Computed values

Ir<sub>3</sub>Na<sub>3</sub>Se<sub>5</sub>S (space group Cm) by r²SCAN+SOC => energy relative to the composition-weighted average of NaIrS<sub>2</sub> and NaIrSe<sub>2</sub> in their R-3m forms 5.738 meV/atom